First-principles data

Task: estimate the r2SCAN meta-GGA result for Ni3PtNb2 (Pmm2).
Answer: heat of formation -0.4 eV/atom

Q: What does optB86b-vdW give for TiNi5 (P63/mmc) (remark: doubtful: it includes the strain energy of another functional's geometry)?
A: The heat of formation is -0.2 eV/atom.

Task: estimate the optB88-vdW result for HgMgTe2 (C2/c) (remark: doubtful: it includes the strain energy of another functional's geometry).
Answer: heat of formation -0.4 eV/atom

Task: estimate the DFT (PBEsol) result for Cu2MgSiSSe3 (Cm).
Answer: heat of formation -0.6 eV/atom

Task: estimate the PET-OMat-S (machine-learned potential) result for Ti2Mn2CSi2 (I4/mmm).
Answer: heat of formation -0.5 eV/atom

Task: estimate the DFT (PBEsol) result for FeCuCa2O3Se (P4/nmm).
Answer: heat of formation -1.8 eV/atom

Task: estimate the PET-MAD-S 1.6 (machine-learned potential) result for In2AlS4 (I-4).
Answer: heat of formation -0.8 eV/atom

Q: What does DFT (PBEsol) give for Sn3Cu2Au (P63/mmc)?
A: The heat of formation is -0.1 eV/atom.